Computed values

- amorphous In-Ga-Zn oxide (In:Ga:Zn = 2:2:1), O atom (bonded to 1 In and 2 Ga; 3.17 Å from the defect) at interstitial H (charge -1; as a hydroxyl; nearest metals Ga at 2.5 Å, In at 2.7 Å, Ga at 3.2 Å, In at 3.2 Å and Ga at 3.5 Å): LAK on r²SCAN geometries (remark: such values missed their lab check; a learned potential made the glass; it may ionize in a larger cell; metals trap two of the electrons, and in HSE06 such forms are almost never as stable as charge +1; includes a lasting rearrangement of the glass) quadrupole coupling C_Q of ¹⁷O 5.09 MHz
- reaction of [Hg(H₂O)₆]²⁺ with C₅H₇O₂⁻ in water to give [Hg(C₅H₇O₂)(H₂O)₂]⁺ and 4 H₂O, ligand, in any protonation state: acetylacetonate: PBE0-D3(BJ)/SMD//B3LYP-D4 with 12 explicit outer waters (remark: the same calculation in ωB97M-V/SMD missed its lab check; the method's mean absolute error on like measurements is 2.2 log units) log10 of the binding constant at 25 °C 15.1
- the reaction CHCHCHC* → CCHCHC* + H* on Rh(111): r²SCAN+rVV10//rev-vdW-DF2 (remark: not checked against measurements; the slab's lower magnetic state isn't used) reaction energy (each species adsorbed separately) -0.31 eV
- diamond cubic Si (space group Fd-3m), Ga on Si's site next to interstitial Na, in its lowest form at each charge: DD-r²SCAN lowest principal value of the elastic dipole (positive if it expands the crystal) (charge 0) 10.3 eV, middle principal value of the elastic dipole (positive if it expands the crystal) (charge 0) 10.3 eV, highest principal value of the elastic dipole (positive if it expands the crystal) (charge 0) 10.6 eV
- hydroxylated monoclinic HfO2(-111), with 2.3 terminal OH and 2.3 bridging OH per nm², reaction O-H* + Hf(MeCp)2Me(OMe) → O-Hf(MeCp)Me(OMe)* + MeCpH (first ligand exchange), 1.31 nm² cell: ωB97M-V//r²SCAN+rVV10 (remark: not checked against measurements) adsorption energy before reaction (negative if bound) -1.68 eV, reaction energy (from the separated reactants to the separated products) -1.75 eV, reaction energy (from the separated reactants to the separated products, at the best site found) -2.29 eV, reaction energy (from the separated reactants to the adsorbed products, before desorption) -2.33 eV, desorption energy of the gaseous product 0.58 eV
- amorphous HfO2 between TiN(001) electrodes with 5.2 more O per nm², Hf atom (bonded to 6 O at 1.96 to 2.45 Å; 5.5 Å into the amorphous HfO2 from the electrode's outer plane) in a stack: r²SCAN ΔSCF (remark: atoms' shifts narrowly missed their lab check; one small model of the interface; the stack has a lower, rebuilt form; the shift's zero is unsure by a few tenths of an eV; the frozen core made Hf's shifts 21% too large in test molecules) core-level Hf 4f binding-energy shift (relative to the mean line 3 to 5.5 Å from the metal in the amorphous HfO2) -0.08 eV
- Al on Ga's site with added H near the interface of amorphous HfO2 on amorphous InGa3Zn2O8, 1.1 Å into the amorphous InGa3Zn2O8 from interface 1: HSE06 hybrid DFT (remark: one site in one model) net spin moment (charge state +1) 0.00 μB
- α-Al₂O₃ (space group R3̄c), Ru_Al, total magnetic moment 1 μB for q = -4 and 0 μB for q = -5: HISS (remark: one charge is never the lowest (negative U); an unsure charge correction; such barriers missed their lab check, and real ones can be far lower) classical capture barrier from the configuration-coordinate curves (electron capture at charge -4) 0.02 eV, Marcus capture barrier (electron capture at charge -4) 0.01 eV
- otherwise clean Si0.5Ge0.5(001)-2×1, strained to the lattice of Si (−2.0%), reaction SiH2CH3* → SiH2* + CH3* (decomposition of an adsorbed fragment; the group's CH3 moves to a surface Si atom that is three or more bonds from its site, and its Si atom bonds to a surface Ge atom that is two bonds from its site) at the two atoms of one dimer (Si-SiH2CH3 and Si-H), 2.36 nm² cell: transition-state theory on HSE06-D3(BJ)//r²SCAN+rVV10 (remark: r2SCAN+rVV10 missed its lab check on barriers; a state with two lone dangling bonds may have a lower, spin-polarized form; one random arrangement of the alloy) log10 of the rate constant of crossing the barrier in s⁻¹ (from the start of the path, 400 °C) 2.6, log10 of the rate constant of crossing the barrier in s⁻¹ (from the start of the path, 600 °C) 4.8, log10 of the rate constant of crossing the barrier in s⁻¹ (from the start of the path, 800 °C) 6.2, log10 of the rate constant of crossing the barrier in s⁻¹ (from the start of the path, 1000 °C) 7.1
- a-GaZnO (Ga:Zn = 1:2), O atom (bonded to 1 Ga and 3 Zn; 2.61 Å from the defect) at an O vacancy holding one H (charge -1; as H on metal; the missing O was bonded to 2 Ga and 1 Zn; nearest metals Zn at 1.6 Å, Ga at 1.8 Å, Zn at 3.0 Å, Ga at 3.2 Å and Zn at 3.3 Å): LAK on r²SCAN geometries (remark: such values missed their lab check; a learned potential made the glass; metals trap two of the electrons, and in HSE06 such forms are almost never as stable as charge +1) quadrupole coupling C_Q of ¹⁷O 1.27 MHz
- the reaction H2* + Br* → HBr* + H* on Si-terminated tetragonal MoSi2(112): rev-vdW-DF2 (remark: this method missed its lab check) activation barrier from the separately adsorbed reactants 1.01 eV
- the gas-phase protolysis Si(CH3)3(N(CH3)2) + HCl → SiCl(CH3)2(N(CH3)2) + CH4: transition-state theory with Eckart tunneling on CCSD(T)//ωB97X-D3(BJ) (remark: the same calculation in ωB97M-V missed its lab check on rates) log10 of the rate constant in cm³ molecule⁻¹ s⁻¹ (100 °C, high-pressure limit) -33.5, log10 of the rate constant in cm³ molecule⁻¹ s⁻¹ (200 °C, high-pressure limit) -29.4, log10 of the rate constant in cm³ molecule⁻¹ s⁻¹ (300 °C, high-pressure limit) -26.7, log10 of the rate constant in cm³ molecule⁻¹ s⁻¹ (400 °C, high-pressure limit) -24.7
- interstitial O atom in the subsurface layers of the Al/Sc-terminated Al₃Sc(111) slab, O coverage 10.3 atoms/nm² (9 per cell), most weakly bound atom at its most stable subsurface site within 2.15 Å of the surface, the rest staying adsorbed: rev-vdW-DF2 (remark: the layer reconstructs the surface, and other reconstructions may be lower) height of O above the clean surface's top atoms -0.43 Å, distance from O to the nearest Al 1.82 Å, distance from O to the nearest Sc 2.21 Å, distance from O to the nearest other O of the layer 2.58 Å, Bader charge of O -1.72 e
- fluorine-terminated rutile SnO₂(110) at 9.3 F nm⁻², reaction Sn* + 4 F* + HCOOH(g) → Sn vacancy + SnF3(HCOO)(g) + HF(g) at a top Sn atom (originally bonded to 5 O and 1 F), surface unit cell of 1.29 nm²: r²SCAN+rVV10 (remark: this method missed its lab check on which materials etch; sensitive to the slab's thickness) overall reaction energy per atom removed 5.72 eV
- gas-phase dissociative ionization e⁻ + GeMe(NMe2) → GeMe + NMe2⁺ + 2 e⁻: PBE0-D3(BJ)//ωB97X-D3(BJ) (remark: not checked against measurements; a ground state's spin is unsure; the ion is taken intact, though it has a lower isomer) thermochemical threshold energy at 0 K 11.86 eV
- zinc-blende GaP (space group F-43m), vacancy of Ga next to interstitial H, charge 0, C3v symmetry, atom: the defect's H, with 1 P as neighbours: r2SCAN meta-GGA harmonic zero-point energy with H less that with D 64 meV
- wurtzite AlN carrying Hf on the cation sublattice at 8.33% site occupancy and C on the anion sublattice at 8.33% site occupancy, fully relaxed Al₄₄Hf₄C₄N₄₄ supercell, one special quasi-random structure: r²SCAN+rVV10 mean Born effective charge of Al (perpendicular to c) 2.57 e, mean Born effective charge of Al (along c) 2.69 e, mean Born effective charge of Hf (perpendicular to c) 3.47 e, mean Born effective charge of Hf (along c) 4.89 e, mean Born effective charge of N (perpendicular to c) -2.66 e, mean Born effective charge of N (along c) -2.83 e
- gas-phase protolysis Ir(EtCp)(cod) + N2H4 → Ir(NH2NH)(cod) + EtCpH, EtCpH: 1-ethylcyclopentadiene, cod: 1,5-cyclooctadiene: PW6B95-D3(BJ)//ωB97X-D3(BJ) (remark: the same calculation in ωB97M-V missed its lab check on activation energies; the saddle lies below the separated products) activation enthalpy at 298 K (from separated reactants, singlet path) 129.4 kJ/mol
- Zn and Ti co-doped wurtzite GaN (16.7% and 16.7% of cation sites, respectively), single-domain, fully relaxed Ga₃₂Zn₈Ti₈N₄₈ supercell, one special quasi-random structure: r²SCAN+rVV10 clamped-ion piezoelectric constant e33 -1.03 C/m², internal-strain part of the piezoelectric constant e33 2.00 C/m², clamped-ion elastic constant C33 417 GPa
- non-crystalline Ga₂O₃, Ga atom (with a share of the trapped electrons; neighbours O at 1.89, 1.89 and 1.92 Å; nearest metal Ga at 2.44 Å; 2.37 Å from the defect) at interstitial H (charge -1; as a hydroxyl; nearest metals Ga at 2.4 Å, Ga at 2.5 Å, Ga at 2.5 Å, Ga at 2.6 Å and Ga at 2.7 Å): r2SCAN meta-GGA (remark: such values missed their lab check; a learned potential made the glass; metals trap two of the electrons, and in HSE06 such forms are almost never as stable as charge +1; includes a lasting rearrangement of the glass) quadrupole coupling C_Q of ⁷¹Ga -32.1 MHz, field-gradient asymmetry η 0.32
- hydrogen at the (112̄4)[11̄00] symmetric tilt grain boundary in hcp ruthenium, one segregated atom for every 0.65 nm² of boundary: RPBE (remark: the same calculation in r2SCAN missed its lab check) segregation energy from an interstitial site in bulk Ru (negative if bound) (most stable site) -0.36 eV
- reaction CH3C(CH2)CH2* → tmm* + H* on Al-terminated θ-CuAl2(001), tmm: trimethylenemethane: rev-vdW-DF2 (remark: this method missed its lab check) activation barrier from the adsorbed reactant 1.03 eV
- a-InZnO (In:Zn = 1:2), In atom (with a share of the trapped electrons; neighbours O at 2.18, 2.20, 2.28 and 2.43 Å; nearest metal Zn at 2.93 Å; 1.95 Å from the defect) at an O vacancy (charge 0; the missing O was bonded to 1 In and 3 Zn; nearest metals In at 1.9 Å, Zn at 2.0 Å, Zn at 2.5 Å, Zn at 2.6 Å and Zn at 3.3 Å): r²SCAN ΔSCF (remark: not checked against measurements; a learned potential made the glass; the structure isn't a minimum in HSE06; includes a lasting rearrangement of the glass) core-level In 3d binding-energy shift (relative to its element's mean in the defect-free film) -0.29 eV
- amorphous InGaZnO₄ generated with a cooling rate of 270 K/ps, In atom (neighbours O at 2.06, 2.11, 2.20, 2.20, 2.44 and 2.45 Å; nearest metal Zn at 2.98 Å; 2.29 Å from the defect) at an O vacancy (charge +1; the missing O was bonded to 1 In, 1 Ga and 2 Zn; nearest metals Ga at 1.8 Å, Zn at 2.1 Å, In at 2.3 Å, Zn at 2.7 Å and Ga at 3.5 Å): LAK on r²SCAN geometries (remark: not checked against measurements; a learned potential made the glass; it may ionize in a larger cell; the isotropic part lacks core polarization; this form is never the stable one in HSE06) isotropic ¹¹⁵In hyperfine coupling 98.0 MHz, principal ¹¹⁵In hyperfine value (smallest in size) 91.0 MHz, principal ¹¹⁵In hyperfine value (middle in size) 92.0 MHz, principal ¹¹⁵In hyperfine value (largest in size) 111 MHz